DFT results

Q: What does r²SCAN50 give for monoclinic Na2Li3SbO5 (Cm, #8) (remark: doubtful: it includes the strain energy of another functional's geometry)?
A: The energy relative to the composition-weighted average of Li5SbO5 and Na5SbO5 in their C2/m forms is 64.79 meV/atom.